DFT results

TM run on Ni2AgCuIn2 (P-6m2) finished: density of states within about 0.2 eV of the Fermi level = 0.493 states/eV per atom
MS-B86bl run on hexagonal WTiAs (#189) finished: density of states within about 0.2 eV of the Fermi level = 0.371 states/eV per atom
HSE06 run on trigonal Al2NiCo2Ru (#156), at a pressure of 7.5 GPa finished: density of states within about 0.2 eV of the Fermi level = 0.264 states/eV per atom, spin polarisation near the Fermi level = -22.06 %, largest spin moment on one atom = 1.586 μB
r2SCAN run on trigonal AlNi4Hf2Mg (#164), (10-10) biaxial strain, ε = +0.5% finished: density of states within about 0.2 eV of the Fermi level = 0.594 states/eV per atom, energy relative to the unstrained cell = 0.439 meV/atom, mean in-plane stress, positive in tension = 1.119 GPa
rev-vdW-DF2 run on trigonal PbSiP2 (#156), (0001) biaxial strain, ε = -1.5% finished: density of states within about 0.2 eV of the Fermi level = 0.086 states/eV per atom, energy relative to the unstrained cell = 4.845 meV/atom, mean in-plane stress, positive in tension = -1.954 GPa
r2SCAN run on tetragonal In5Mn4Fe (#123) finished: density of states within about 0.2 eV of the Fermi level = 0.558 states/eV per atom, spin polarisation near the Fermi level = -51.72 %, largest spin moment on one atom = 3.505 μB
r2SCAN run on orthorhombic Ni2Co2Fe3Mn (#38), at a pressure of 15 GPa finished: density of states within about 0.2 eV of the Fermi level = 0.765 states/eV per atom, spin polarisation near the Fermi level = -25.22 %, largest spin moment on one atom = 2.924 μB
PBEsol run on tetragonal AlWV2 (#131) finished: density of states within about 0.2 eV of the Fermi level = 1.138 states/eV per atom
TPSS run on tetragonal CoMoNb2 (#123) finished: density of states within about 0.2 eV of the Fermi level = 0.664 states/eV per atom, mean Fermi velocity = 3.503 10⁵ m/s, spin polarisation near the Fermi level = 42.29 %, largest spin moment on one atom = 1.269 μB
LDA run on MgSc3Au2 (P4/mmm) finished: density of states within about 0.2 eV of the Fermi level = 0.970 states/eV per atom
HSE06 run on bcc ruthenium finished: density of states within about 0.2 eV of the Fermi level = 1.134 states/eV per atom, mean Fermi velocity = 6.917 10⁵ m/s, energy relative to the fcc structure = 571.5 meV/atom
MGGAC run on ZrPt6Al (P4/mmm) finished: density of states within about 0.2 eV of the Fermi level = 0.452 states/eV per atom
LDA (VWN) run on tetragonal IrSc2Mg (#123), (110) biaxial strain, ε = +1% finished: density of states within about 0.2 eV of the Fermi level = 0.652 states/eV per atom, mean Fermi velocity = 3.788 10⁵ m/s
PBEsol run on orthorhombic LaSr4Ba (#38) finished: density of states within about 0.2 eV of the Fermi level = 1.543 states/eV per atom
PBEsol run on La4CoAg2 (C2/m), at 2 GPa finished: density of states within about 0.2 eV of the Fermi level = 0.954 states/eV per atom
PBEsol run on orthorhombic PtCoRh6 (#65) finished: density of states within about 0.2 eV of the Fermi level = 1.364 states/eV per atom, spin polarisation near the Fermi level = -3.25 %, shear modulus (Hill average) = 153.9 GPa, Young's modulus (Hill average) = 390.3 GPa, largest spin moment on one atom = 1.816 μB, Poisson's ratio (Hill average) = 0.268
optB86b-vdW run on tetragonal Ga3Rh2Fe (#123) finished: density of states within about 0.2 eV of the Fermi level = 0.434 states/eV per atom
optB88-vdW run on orthorhombic iridium diboride (IrB2) (#59), at a pressure of 10 GPa finished: density of states within about 0.2 eV of the Fermi level = 0.266 states/eV per atom
r2SCAN run on rhombohedral In2Ni2Mg3 (#166) finished: density of states within about 0.2 eV of the Fermi level = 0.317 states/eV per atom, shear modulus (Hill average) = 33.04 GPa, Young's modulus (Hill average) = 86.49 GPa, elastic constant C11 = 143.9 GPa, elastic constant C12 = 91.30 GPa, elastic constant C13 = 31.75 GPa
r2SCAN run on tetragonal PtRb2F5 (#123) finished: density of states within about 0.2 eV of the Fermi level = 0.059 states/eV per atom
PBEsol run on AgCo4 (I4/m) (remark: doubtful) finished: density of states within about 0.2 eV of the Fermi level = 0.966 states/eV per atom, spin polarisation near the Fermi level = -68.04 %
r2SCAN run on rhombohedral Bi2RuNaO6 (#146) finished: density of states within about 0.2 eV of the Fermi level = 0.517 states/eV per atom
r2SCAN run on tetragonal In3ZnHf4 (#139) finished: density of states within about 0.2 eV of the Fermi level = 0.615 states/eV per atom
rev-vdW-DF2 run on hexagonal Cu5Ta (#189) finished: density of states within about 0.2 eV of the Fermi level = 0.423 states/eV per atom, energy relative to the P4/mmm structure = 20.34 meV/atom
PBEsol run on SnGe (C2/m), -3.6% biaxial strain in the (010) plane finished: density of states within about 0.2 eV of the Fermi level = 0.385 states/eV per atom, energy relative to the unstrained cell = 33.24 meV/atom, mean in-plane stress, positive in tension = -7.190 GPa
PBEsol run on rhombohedral Au2SbSe (#166) finished: density of states within about 0.2 eV of the Fermi level = 0.429 states/eV per atom, mean Fermi velocity = 8.525 10⁵ m/s
rev-vdW-DF2 run on orthorhombic Sn2Cu3Pd3 (#47) finished: density of states within about 0.2 eV of the Fermi level = 0.415 states/eV per atom
LDA run on Pb4Ge3Sn (Cmm2) finished: density of states within about 0.2 eV of the Fermi level = 0.260 states/eV per atom
SOGGA run on Ce3Co2Zn2 (C2/m) finished: density of states within about 0.2 eV of the Fermi level = 1.634 states/eV per atom
PBEsol run on tetragonal Au2PtSc3 (#123) (remark: doubtful) finished: density of states within about 0.2 eV of the Fermi level = 0.765 states/eV per atom
rev-vdW-DF2 run on trigonal Ti2MoSSe5 (#156) finished: density of states within about 0.2 eV of the Fermi level = 0.351 states/eV per atom
HISS run on orthorhombic Fe5ZrB2 (#71), nonmagnetic calculation finished: density of states within about 0.2 eV of the Fermi level = 0.236 states/eV per atom